Simulation summary

reaction [Au(H2O)2]⁺ + I⁻ ⇌ [AuI(H2O)] + H2O in aqueous solution
functional: LC-ωPBE-D3(BJ)/SMD//B3LYP-D4 with no outer waters
remark: the same calculation in ωB97M-V/SMD missed its lab check; the method's mean absolute error on like measurements is 8.8 log units
log10 of the binding constant at 25 °C: 19.2

[Ga(H2O)6]^3+ + C2H3N4^- <=> [Ga(C2H4N4)(OH)(H2O)4]^2+ + H2O (aqueous), ligand, in any protonation state: 3-amino-1,2,4-triazole
functional: ωB97M-V/C-PCM//B3LYP-D4 with no outer waters
remark: the same calculation in ωB97M-V/SMD missed its lab check
log10 of the binding constant at 25 °C: 34.9

reaction [Fe(H2O)6]²⁺ + C2H4NO2⁻ ⇌ [Fe(C2H4NO2)(H2O)4]⁺ + 2 H2O in aqueous solution, ligand, in any protonation state: glycinate
functional: LC-ωPBE-D3(BJ)/SMD//B3LYP-D4 with no outer waters
remark: the same calculation in ωB97M-V/SMD missed its lab check; the method's mean absolute error on like measurements is 8.8 log units
log10 of the binding constant at 25 °C: 13.8

ligand exchange reaction [Pd(NH3)3(H2O)]²⁺ + NH3 → [Pd(NH3)4]²⁺ + H2O in water
functional: ωB97M-V/SMD//B3LYP-D4 with 12 explicit outer waters plus a DLPNO-CCSD(T) correction found without them
remark: the same calculation in ωB97M-V/SMD missed its lab check; the method's mean absolute error on like measurements is 2.3 log units; a structure keeps a stray imaginary mode
log10 of the binding constant at 25 °C: 7.7

aqueous binding of C3H2O4²⁻ to [Fe(H2O)6]²⁺ yielding [Fe(C3H2O4)(H2O)4] + 2 H2O, ligand, in any protonation state: malonate
functional: r2SCAN-D4/SMD//B3LYP-D4 with 12 explicit outer waters
remark: the same calculation in ωB97M-V/SMD missed its lab check; the method's mean absolute error on like measurements is 1.9 log units
log10 of the binding constant at 25 °C: 6.5

aqueous binding of C2H6O7P2²⁻ to [Pb(H2O)6]²⁺ yielding [Pb(C2H6O7P2)(H2O)3] + 3 H2O, ligand, in any protonation state: 1-hydroxyethane-1,1-diphosphonate
functional: PBE0-D3(BJ)/SMD//B3LYP-D4 with 12 explicit outer waters
remark: the same calculation in ωB97M-V/SMD missed its lab check; the method's mean absolute error on like measurements is 2.2 log units
log10 of the binding constant at 25 °C: 8.1

the aqueous equilibrium [Ga(CH3N5)(OH)(H2O)4]²⁺ + CH2N5⁻ ⇌ [Ga(CH3N5)2(OH)2(H2O)2]⁺ + H2O, ligand, in any protonation state: 5-aminotetrazolate
functional: PBE0-D3(BJ)/SMD//B3LYP-D4 with 12 explicit outer waters
remark: the same calculation in ωB97M-V/SMD missed its lab check; the method's mean absolute error on like measurements is 2.2 log units; a structure keeps a stray imaginary mode
log10 of the binding constant at 25 °C: 1.7

reaction [Mn(H2O)6]²⁺ + C2H8N2 ⇌ [Mn(C2H8N2)(H2O)4]²⁺ + 2 H2O in aqueous solution, ligand, in any protonation state: ethylenediamine
functional: ωB97M-V/C-PCM//B3LYP-D4 with no outer waters
remark: the same calculation in ωB97M-V/SMD missed its lab check
log10 of the binding constant at 25 °C: 11.4